Computed values

Task: estimate the r2SCAN+rVV10 result for AgGaP2S6 (C2).
Answer: area-normalized exfoliation energy 16.8 meV Å⁻²

Task: estimate the r2SCAN+rVV10 result for monoclinic Ni2Pd3Te5Se5 (#8).
Answer: area-normalized exfoliation energy 39.8 meV Å⁻² and exfoliation energy E_exf (dispersion term omitted) 18.8 meV Å⁻²

Task: estimate the vdW-DF3-opt2 result for monoclinic PbSnSeS (#8).
Answer: area-normalized exfoliation energy 30.6 meV Å⁻²

Task: estimate the r2SCAN+rVV10 result for orthorhombic SnTe (#63).
Answer: area-normalized exfoliation energy 27.3 meV Å⁻² and exfoliation energy E_exf (dispersion term omitted) 11.1 meV Å⁻²